Calculations on Sc5Al2N7 (R-3m) (+2% uniaxial strain along [0001], other dimensions held) with PET-MAD-S 1.6 (machine-learned potential) yield a total energy per atom referenced to zero strain of 5.962 meV per atom and an applied uniaxial stress (σ > 0 for tension) of 9.179 GPa.